Compound; Symmetry; System; Theory; Remark; Result
HgCd2O3; R-3m; Hg vacancy, in equilibrium with the phases into which the crystal would decompose; r²SCAN with HSE06 band edges; further charges may be stable; "formation energy with Fermi level at valence band top (charge +2) 0.64 eV; formation energy with Fermi level at valence band top (charge +1) 0.99 eV; formation energy with Fermi level at valence band top (charge -2) 5.47 eV"
orthorhombic Au2BaS4Sn; C2221, no. 20; H_i, defect formation energy minimized over growth conditions; r²SCAN+rVV10 with HSE06 band edges; -; "formation energy with Fermi level at valence band top (charge +1) 0.95 eV; formation energy with Fermi level at valence band top (charge 0) 1.75 eV; formation energy with Fermi level at valence band top (charge -1) 2.81 eV"
K2Ca6Si4O15; P2/c; K vacancy, in the growth that favours it most; r²SCAN with HSE06 band edges; further charges may be stable; "formation energy with Fermi level at valence band top (charge 0) 1.78 eV; formation energy with Fermi level at valence band top (charge -1) 3.29 eV"
cubic strontium titanium trioxide; -; O_i; r²SCAN with HSE06 band edges; "further charges may be stable; The perfect crystal gains by a distortion that a defect or a carrier set off in another calculation, so it is probably unstable at 0 K, and these numbers are for the undistorted form"; "zero phonon line (hole capture at charge -2) 1.82 eV; relaxation energy (hole capture at charge -2) 1.10 eV; mean phonon energy (hole capture at charge -2) 43 meV; lower bound on the Huang Rhys factor (hole capture at charge -2) 25.9; classical barrier to nonradiative capture (hole capture at charge -2) 0.12 eV; emission peak if radiative (hole capture at charge -2) 0.72 eV"